First-principles data

Q: What does DFT-HSE06 give for a neutral Fe antisite on the Co site (FeCo) in BaCoFeP2 (space group I-4m2) (25-atom cell, from the pure elements) (remark: doubtful: it includes the strain energy of another functional's geometry)?
A: The E_form is 0.83 eV.

Q: What does BEEF-vdW give for a neutral Ag antisite on the La site (AgLa) in Ag5La (space group F-43m) (24-atom cell, La-rich) (remark: doubtful: it includes the strain energy of another functional's geometry)?
A: The E_form is 2.00 eV.

Q: What does DFT-r2SCAN give for a neutral In antisite on the Sc site (InSc) (site 2 of 2) in InN8Sc5Y2 (space group P4/mmm) (32-atom cell, from the pure elements)?
A: The E_form is 4.61 eV.

Task: estimate the vdW-DF3-opt2 result for a neutral vacant Mg site (VMg) (site 2 of 2) in Hg5Mg2Te7 (space group Cm) (42-atom cell, from the pure elements) (remark: doubtful: it includes the strain energy of another functional's geometry).
Answer: E_form 3.36 eV

Task: estimate the SCAN+rVV10 result for a neutral interstitial B atom (B_i) in Ba2MoO6Ti (space group I4/mmm) (30-atom cell, from the pure elements) (remark: doubtful: it includes the strain energy of another functional's geometry).
Answer: E_form 6.75 eV

Q: What does PET-OMat-S (machine-learned potential) give for a neutral Ca vacancy (9-fold site) in Ca5Si2Bi (space group Fmmm) (32-atom cell, from the pure elements)?
A: The E_form is 1.51 eV.

Q: What does r²SCAN+SOC give for a neutral interstitial B atom (B_i) in Au14InZn (space group P4/mmm) (32-atom cell, from the pure elements) (remark: doubtful: it includes the strain energy of another functional's geometry)?
A: The E_form is 1.75 eV.

Task: estimate the BEEF-vdW result for a neutral Zr antisite on the Ga site (ZrGa) (11-fold site) in Ga5MnZr (space group P4/mmm) (28-atom cell, from the pure elements) (remark: doubtful: it includes the strain energy of another functional's geometry).
Answer: E_form 0.30 eV

Task: estimate the MACE-MPA-0 (machine-learned potential) result for a neutral vacant O site (VO) (next to 2 Zr) in Ba2O6SnZr (space group P4/mmm) (30-atom cell, from the pure elements).
Answer: E_form 5.63 eV

Q: What does DFT-r2SCAN give for a neutral vacant H site (VH) (site 4 of 4) in FH4MnO5P (space group P-1) (24-atom cell, from the pure elements) (remark: doubtful: it includes the strain energy of another functional's geometry)?
A: The E_form is 1.38 eV.

Q: What does SCAN+rVV10 give for a neutral Fe vacancy in FePd6Al (space group P4/mmm) (32-atom cell, from the pure elements) (remark: doubtful: it includes the strain energy of another functional's geometry)?
A: The E_form is 2.09 eV.

Q: What does DFT-PBEsol give for a neutral vacant Hg site (VHg) (site 1 of 3) in Hg3MgTe5Zn (space group Cm) (30-atom cell, from the pure elements)?
A: The E_form is 1.47 eV.

Q: What does DFT-r2SCAN give for a neutral vacant Ga site (VGa) in GaIrZr4 (space group P4/mcc) (24-atom cell, from the pure elements)?
A: The E_form is 2.55 eV.

Task: estimate the DFT-HSE06 result for a neutral Nb antisite on the Al site (NbAl) in Al2C3Nb2Ti3 (space group R-3m) (40-atom cell, from the pure elements) (remark: doubtful: it includes the strain energy of another functional's geometry).
Answer: E_form 1.77 eV

Q: What does MS-B86bl give for the neutral Ta self-interstitial (Ta_i) in Hf2MoSi2Ta (space group Pmc2_1) (24-atom cell, from the pure elements) (remark: doubtful: it includes the strain energy of another functional's geometry)?
A: The E_form is 6.71 eV.

Q: What does DFT (LDA) give for a neutral vacant Ga site (VGa) (site 4 of 6) in As7Ga6In (space group R3m) (42-atom cell, from the pure elements) (remark: doubtful: it includes the strain energy of another functional's geometry)?
A: The E_form is 3.42 eV.

Q: What does PET-OMat-S (machine-learned potential) give for a neutral Zr antisite on the Te site (ZrTe) (next to 2 Ti and 1 Zr) in a sheet of Te6TiZr2 (27-atom cell, from the pure elements)?
A: The E_form is 2.19 eV.

Q: What does r²SCAN+SOC give for a neutral vacant N site (VN) (next to 3 Sc and 3 Zr) in N2Sc3Sn2Zr (space group P3m1) (32-atom cell, from the pure elements) (remark: doubtful: it includes the strain energy of another functional's geometry)?
A: The E_form is 4.70 eV.

Task: estimate the optB88-vdW result for a neutral Zn antisite on the Al site (ZnAl) in AlZn (space group P4/nmm) (32-atom cell, Zn-rich) (remark: doubtful: it includes the strain energy of another functional's geometry).
Answer: E_form -0.10 eV

Task: estimate the LAK result for a neutral vacant Al site (VAl) (site 2 of 2) in Al2AsB4N5 (space group Cm) (24-atom cell, from the pure elements) (remark: doubtful: it includes the strain energy of another functional's geometry).
Answer: E_form 4.79 eV

Q: What does r²SCAN+D3(BJ)-ATM+SOC give for a neutral vacant Pt site (VPt) (next to 2 S, 2 Se and 2 Te) in Pt5S4Se3Te3 (space group P1) (30-atom cell, from the pure elements) (remark: doubtful: it includes the strain energy of another functional's geometry)?
A: The E_form is 2.13 eV.

Q: What does DFT-PBEsol give for a neutral Ni vacancy in MoNi3 (space group Pm-3n) (32-atom cell, Ni-rich)?
A: The E_form is 1.57 eV.

Task: estimate the DFT-PBEsol result for a neutral vacant Mg site (VMg) (10-fold site) in LaMg10Pd2 (space group P-1) (26-atom cell, from the pure elements) (remark: doubtful: it relaxed to a cell whose proportions differ from the given one's by over 8%).
Answer: E_form 0.86 eV

Task: estimate the PET-OMat-S (machine-learned potential) result for a neutral Co interstitial in Sc3RuCoGa4 (space group P3) (27-atom cell, from the pure elements).
Answer: E_form 1.55 eV